Compound	Symmetry	Case	Theory	Remark	Result
cubic Sc-Al compound ScAl	Pm-3m, no. 221	vacancy-mediated migration of Ni, on the Sc sublattice, in a pair with one Sc vacancy	PBEsol on r2SCAN geometries	not checked against measurements; the whole cell distorts, so it may depend on the cell's size; an upper bound; activation energies built on it missed their lab check	activation energy for migration in three dimensions 1.80 eV; highest saddle-point energy for solute jumps, relative to the most stable solute–vacancy pair 1.49 eV
β-Si3N4(0001) with 6.0 NH2 and 6.0 NH per nm²	-	band of the N-H stretch of weakly hydrogen-bonded NH bonded to Hf and Si (one mode per cell) at the reacting site before the step N-Hf(NH2)(NMe2)2* + NH3 → N-Hf(NH2)2(NMe2)* + HNMe2 (earlier: Hf(NMe2)4 binds at N-H and loses NMe2 as HNMe2, then NH3 replaces the grafted group's NMe2 with NH2, releasing HNMe2), 1.5 nm² cell	GGA-PBEsol	not checked against measurements; rough, from few k-points	total in-plane IR intensity per cell (both components added) 84 km/mol
reaction Al(CH3)2Cl* → Al(CH3)Cl* + CH3* on Al/Co-terminated CoAl(110) precovered with 3.3 PF3 per nm²	-	lateral cell area: 0.91 nm²	optB88-vdW//rev-vdW-DF2	the same calculation in rev-vdW-DF2 missed its lab check on clean surfaces' barriers	transition-state energy relative to the gas-phase reactant -1.09 eV; transition-state energy relative to that on the clean surface, both referenced to the gas phase 0.19 eV
amorphous InZnO_x (In/Zn = 1/2)	-	Zn atom (bonded to 4 O; 3.91 Å from the defect) at interstitial H (charge -1; as H on metal; nearest metals Zn at 1.9 Å, In at 1.9 Å, Zn at 1.9 Å, Zn at 3.2 Å and Zn at 3.2 Å)	r²SCAN	such values missed their lab check; a learned potential made the glass; usually not the lowest form at this charge; includes a lasting rearrangement of the glass	nuclear quadrupole coupling constant C_Q of ⁶⁷Zn 23.9 MHz; EFG asymmetry parameter η 0.57
amorphous HfO2 with 6.7 F per nm²	-	F atom (bonded to C; one of 2 alike) of intact adsorbed CHF3, coverage 0.84 per nm²	PBEsol ΔSCF on r2SCAN+rVV10 geometries	its lab check passed, but had no case like this; one small patch, and a learned potential made the glass; the surface is metastable, as it has a lower form	F 1s BE (vs. E_vac of the adsorbate-free surface, one-point calibration to experiment) 694.40 eV
polar orthorhombic (Pca21) HfO2 with Ba on 6.25% of the cation sites and Nb on 12.5% of the cation sites	-	stress-free, one quasi-random Hf26Nb4Ba2O64 cell, single domain, axis 1 the long one and 3 along the polarization as counted from fluorite	r²SCAN	not checked against measurements	elastic tensor component C44 87 GPa; elastic tensor component C55 71 GPa; elastic tensor component C66 104 GPa
amorphous Ga-Zn oxide (Ga:Zn = 5:1)	-	Ga atom (bonded to 4 O; 3.12 Å from the defect) at an O vacancy holding one H (charge +1; as H on metal; the missing O was bonded to 3 Ga; nearest metals Ga at 1.8 Å, Ga at 2.3 Å, Ga at 3.1 Å, Zn at 3.1 Å and Ga at 3.5 Å)	r²SCAN	not checked against measurements; a learned potential made the glass; without the cell's charged background, about 0.2 eV higher per unit of positive charge; with the core hole its sign may differ	initial-state Ga 1s core-level binding energy shift relative to the Ga average in the defect-free film 0.46 eV; defect-induced initial-state shift in the Ga 1s binding energy of the same atom 0.45 eV
Si/Sn co-doped tetragonal ZrO2 (P42/nmc) with 3.12% Si and 3.12% Sn on the cation sites	-	zero pressure, one Zr30SiSnO64 SQS	LDA	not checked against measurements	ε∞ (mean) 5.52
CH2CCHCCH* → CH2CCHCC* + H* step on the (001) face of Al/Cu-terminated η2-CuAl, indexed with b < c < a	-	-	harmonic transition-state theory on optB88-vdW//rev-vdW-DF2	the same calculation in rev-vdW-DF2 missed its lab check on barriers	log10 of the forward rate constant in s⁻¹ at 200 °C 3.4; log10 of the forward rate constant in s⁻¹ at 300 °C 5.2; log10 of the forward rate constant in s⁻¹ at 400 °C 6.4; log10(k_rev/s⁻¹) at 300 °C, per site at unit coverages 5.1; log10 of the reactive uptake coefficient per gas-surface collision at T = 300 °C 0.0
Ge(111), with one H on each top Ge atom	-	etch step (*Ge)GeH(OH)2 + H2O(g) → *GeH + GeH(OH)3(g) (H2O breaking the last Ge-Ge back bond), 1.25 nm² cell	r2SCAN+rVV10	-	Ge-O distance at the transition state (a bond that the reaction forms) 1.96 Å; Ge-H distance at the transition state (a bond that the reaction forms) 2.17 Å; oxygen–hydrogen separation in the transition state for the bond that breaks 1.04 Å; scissile Ge–Ge bond length in the transition-state geometry 3.24 Å
O-transfer step from adsorbed CCCHCHO to the Rh(100) surface, CCCHCHO* → CHCHCC* + O*	-	-	harmonic transition-state theory on rev-vdW-DF2	this method missed its lab check on barriers	log10 of the forward rate constant in s⁻¹ at 200 °C 0.3; log10 of the forward rate constant in s⁻¹ at 300 °C 2.5; log10 of the forward rate constant in s⁻¹ at 400 °C 4.0; log10(k_rev/s⁻¹) at 300 °C, per site at unit coverages 0.4
tetragonal germanium dioxide	-	substitutional Sb impurity at the Ge site complexed with a vacant O site (Sb(Ge)–Va(O)), charge +1, atom: Ge with 5 O at 1.80 to 1.90 Å, 2.1 Å from the defect	r2SCAN ΔSCF	such values missed their lab check	Ge 2p core-level shift relative to the perfect crystal 0.30 eV; Ge 2p BE shift due to initial-state effects, relative to the perfect lattice 0.64 eV; screening contribution to the Ge 2p binding-energy shift with respect to the pristine crystal -0.34 eV
the reaction WOCl4* → WCl4* + O* on Si-terminated tetragonal WSi2(112) precovered with 18.5 W per nm²	-	1.24 nm² cell	RPBE//rev-vdW-DF2	the barrier may be far too high, as the path may not begin at the reactant's lowest pose; the saddle has no imaginary mode on a rigid slab; the layer is metastable; the clean surface was searched harder than the layer; the clean surface's value is doubtful; further bonds break past the saddle	transition-state energy relative to that on the clean surface, both referenced to the gas phase -5.27 eV
gaseous SiCpF3	-	name: (cyclopentadienyl)trifluorosilane	G0W0@ωB97X-D3(BJ)//ωB97X-D3(BJ)	not checked against measurements	negative of the energy of occupied level 17 relative to vacuum, counted from the highest, degenerate levels grouped 23.1 eV; negative of the energy of occupied level 18 relative to vacuum, counted from the highest, degenerate levels grouped 27.2 eV; negative of the energy of occupied level 19 relative to vacuum, counted from the highest, degenerate levels grouped 37.6 eV; negative of the energy of occupied level 20 relative to vacuum, counted from the highest, degenerate levels grouped 38.3 eV
wurtzite AlN with Ca on 8.33% of the cation sites and Zr on 8.33% of the cation sites	-	(0001) film at +1% biaxial strain, one quasi-random Al40Ca4Zr4N48 cell, uniform polarization reversal through the layered hexagonal structure	r2SCAN+rVV10	-	transition-state cell volume normalised by the number of cation sites 20.45 Å3; c/a (TS) 1.391; theoretical band gap Eg (at the transition state) 1.9 eV
gaseous NbF4(OtBu)	-	name: (tert-butoxo)tetrafluoroniobium	r2SCAN-D4//ωB97X-D3(BJ)	not checked against measurements	vertical ionization potential 11.07 eV; adiabatic ionization potential (cation consists of loosely bound fragments) 9.77 eV; VEA 0.43 eV; EA_ad 1.14 eV; vertical detachment energy of the anion 1.73 eV
near-interface V_O for SiO2 on the polar c-plane faces of 4H-SiC	-	1.2 Å into the amorphous SiO2 from interface 2, the C face, (000-1), of 4H-SiC against SiO2, total charge 0, reaction: among the atoms of Si-Si + H2, a step that breaks H-H and forms Si-H and Si-H	HSE	one path at one site in one model; not checked against measurements	reaction energy, ΔE -2.04 eV
diffusion of the pair of substitutional Cl and a vacancy on Co sites along the Σ11 (113)[1-10] symmetric tilt grain boundary in fluorite CoSi2	-	-	r²SCAN	not checked against measurements	ΔE_seg (reference: same defect in bulk CoSi2, negative = segregation favored) -2.58 eV
B3 aluminum arsenide	-	substitutional C impurity at the As site complexed with a substitutional Si impurity at the Al site (C(As)–Si(Al)), charge 0, C3v symmetry, local vibrational mode: the highest of 5 found about its light atoms, mainly a stretch of Si-C	PBEsol at r2SCAN's lattice	further local modes may be missing	harmonic vibrational frequency (64-site supercell, single k-point) 641 cm^-1
am-Al2O3 with a surface OH concentration of 7.2 per nm²	-	C atom (in C16H41N4Ta; bonded to N and 3 C) of reacted Ta(NtBu)(NEt2)3 (turned into C16H41N4Ta (with H2 from the slab, on O)), θ = 0.45 nm⁻²	PBEsol ΔSCF on r2SCAN+rVV10 geometries	not checked against measurements; one small patch, and a learned potential made the glass; the surface is metastable, as it has a lower form; other products may be lower	core-level C 1s binding-energy shift (relative to C bonded to N and 3 C in gaseous Ta(NtBu)(NEt2)3) -0.08 eV
(110) surface of silicon with every outermost atom terminated by a single hydrogen atom	-	etch step (*Si)(*SiH)2Si• + PF5(g) → (*Si)(*SiH)2SiF + PF4(g) (the dangling bond taking F from PF5), 1.25 nm² slab model	r2SCAN+rVV10	this method missed its lab check on barriers; semilocal DFT tends to lower or remove radicals' barriers	reaction barrier measured from the adsorbed initial state 0.48 eV; TS energy relative to isolated reactants 0.29 eV; reverse activation energy relative to the adsorbed products 0.80 eV; largest forward energy span between any two states of the reaction profile, including desorption 0.48 eV
one Cd atom on a substrate-free 1T-ZrS2 single layer with an isolated S vacancy in the upper atomic plane of S	-	-	RPBE on r2SCAN+rVV10 geometries	not checked against measurements; assumes that the spin changes freely	permeation barrier through the sheet from the upper side, relative to the adsorption site where the atom lands 3.34 eV; energy barrier for penetration through the sheet from below, measured from the landing site 2.89 eV
amorphous InZnO_x (In/Zn = 2/1)	-	metal with a share of the trapped electrons at interstitial H (charge -1; with two electrons trapped on metals)	r²SCAN	such values missed their lab check; a learned potential made the glass; most sites may ionize in a larger cell; some sites aren't minima in HSE06; some sites include a lasting rearrangement of the glass; most sites are probably less stable than at charge +1	average magnitude of C_Q(⁶⁷Zn) over 6 such Zn sites 21.4 MHz; lowest absolute value of C_Q(⁶⁷Zn) across 6 Zn-occupied sites 13.8 MHz; ⁶⁷Zn C_Q magnitude (max of 6 Zn sites) 30.4 MHz; 1σ dispersion in the magnitude of C_Q (e²qQ/h) for ⁶⁷Zn over 6 zinc sites 6.8 MHz
zincblende gallium arsenide	F-43m, no. 216	substitutional Zn impurity at the Ga site (Zn(Ga)), ground-state structure at each charge state q	DD-r2SCAN	-	isotropic elastic dipole in charge state -1 with the Fermi level at the VBM (positive for lattice expansion) -0.4 eV